Computed values

Task: estimate the r2SCAN meta-GGA result for CdAu2SnS4 (P2/c, monoclinic).
Answer: magnetic moment 0.0 μB/atom

Task: estimate the r²SCAN+U result for Li6Mg3CrGe2O12 (Pm, monoclinic) (remark: the magnetic order is undecided).
Answer: magnetic moment 0.1 μB/atom

Task: estimate the r2SCAN meta-GGA result for Rb2InAlSn4 (P21, monoclinic).
Answer: magnetic moment 0.0 μB/atom

Task: estimate the r²SCAN+rVV10 result for AgGaTe2 (I-42d).
Answer: magnetic moment 0.0 μB/atom

Task: estimate the r2SCAN meta-GGA result for Ni2GaO4 (Pmma, orthorhombic) (remark: the magnetic order is undecided).
Answer: magnetic moment 0.0 μB/atom

Q: What does r2SCAN meta-GGA give for ScTi2B2N2 (P63/mmc)?
A: The magnetic moment is 0.0 μB/atom.

Task: estimate the r2SCAN meta-GGA result for Li6Ca2SnS6 (R-3).
Answer: magnetic moment 0.0 μB/atom

Task: estimate the r²SCAN+rVV10 result for ScAlBr6 (R3).
Answer: magnetic moment 0.0 μB/atom

Task: estimate the r2SCAN meta-GGA result for HfSnO4 (P21/c, monoclinic).
Answer: magnetic moment 0.0 μB/atom

Task: estimate the r²SCAN+rVV10 result for Al6Si6B7N7Se6 (P3, trigonal).
Answer: magnetic moment 0.0 μB/atom

Q: What does r2SCAN meta-GGA give for CoSbTe (P21/c, monoclinic)?
A: The magnetic moment is 0.0 μB/atom.

Task: estimate the r2SCAN meta-GGA result for YBi5Ti3MoO18 (P1, triclinic).
Answer: magnetic moment 0.0 μB/atom

Task: estimate the r2SCAN meta-GGA result for Mg3ZrNi8Ga3Ge (Pm-3m) (remark: the magnetic order is undecided).
Answer: magnetic moment 0.0 μB/atom

Q: What does HSE06 hybrid DFT give for HfVB4 (Pbam)?
A: The magnetic moment is 0.1 μB/atom.

Task: estimate the r2SCAN meta-GGA result for Ca2Al3O6 (I-43m, cubic).
Answer: magnetic moment 0.0 μB/atom

Q: What does r²SCAN+rVV10 give for InZr2Se4 (P2/m, monoclinic)?
A: The magnetic moment is 0.0 μB/atom.

Q: What does HSE06+D3 give for trifluorosulfonium tetrafluoroborate (P-4, tetragonal)?
A: The magnetic moment is 0.0 μB/atom.

Q: What does r2SCAN meta-GGA give for Rh13Ag3In14 (P-3m1)?
A: The magnetic moment is 0.0 μB/atom.

Task: estimate the r²SCAN+rVV10 result for K4(O2)F2 (C2/m, monoclinic).
Answer: magnetic moment 0.0 μB/atom

Q: What does r²SCAN+U give for Rb2CuOsO6 (I4/mmm, tetragonal)?
A: The magnetic moment is 0.0 μB/atom.

Q: What does HSEsol give for LiZnAlAs2 (P-4m2, tetragonal)?
A: The magnetic moment is 0.0 μB/atom.

Task: estimate the r2SCAN meta-GGA result for CsCa2 (P63/mmc) (remark: the magnetic order is undecided).
Answer: magnetic moment 0.0 μB/atom

Task: estimate the B3LYP result for LiMg2BTe4 (I-42m, tetragonal).
Answer: magnetic moment 0.0 μB/atom

Q: What does r2SCAN meta-GGA give for indium monosulfide (I4/mcm, tetragonal)?
A: The magnetic moment is 0.0 μB/atom.

Task: estimate the r²SCAN+rVV10 result for CaYZnGaAs2O2 (R3m).
Answer: magnetic moment 0.0 μB/atom

Task: estimate the r2SCAN meta-GGA result for LaNb4O6 (P4/mmm, tetragonal).
Answer: magnetic moment 0.0 μB/atom

Task: estimate the r2SCAN meta-GGA result for Ag2InAlSe4 (I-4, tetragonal).
Answer: magnetic moment 0.0 μB/atom

Q: What does HSE06+D3 give for ordered In0.5Ga0.5Te (I4/mcm, tetragonal)?
A: The magnetic moment is 0.0 μB/atom.

Q: What does r2SCAN meta-GGA give for SrAcGaTiO6 (F-43m)?
A: The magnetic moment is 0.0 μB/atom.

Task: estimate the r²SCAN+rVV10 result for La3As2Se (Immm).
Answer: magnetic moment 0.0 μB/atom

Q: What does r2SCAN meta-GGA give for SrBiScHfO6 (Pc, monoclinic)?
A: The magnetic moment is 0.0 μB/atom.

Task: estimate the r2SCAN meta-GGA result for Ti2ZnAl3 (Cmmm, orthorhombic).
Answer: magnetic moment 0.0 μB/atom